According to DFT-r2SCAN, a Ga atom (bonded to 5 O; to 4 O without the defect; 2.82 Å from the defect) at an O vacancy holding two H (charge +2; as one H on metal and a hydroxyl; the missing O was bonded to 2 In, 1 Ga and 1 Zn; nearest metals Ga at 2.0 Å, In at 2.2 Å, Zn at 2.5 Å, In at 2.5 Å and Zn at 3.2 Å) in amorphous InGaZnO4 (remark: not checked against measurements; a learned potential made the glass; without the cell's charged background, about 0.2 eV higher per unit of positive charge; with the core hole its sign may differ) has a Ga 1s XPS binding energy shift (initial-state approximation) referenced to the mean of all Ga sites in the defect-free film of -0.20 eV and an initial-state Ga 1s core-level binding energy shift relative to the same atom in the defect-free structure of 0.22 eV.